When the gas-phase dissociative ionization e⁻ + Se(vinyl)Cl → Se(vinyl)⁺ (rearranged) + Cl + 2 e⁻ is calculated with B2GP-PLYP-D3(BJ)//ωB97X-D3(BJ) (remark: not checked against measurements; a ground state's spin is unsure), the thermodynamic threshold (T = 0 K) is 10.93 eV.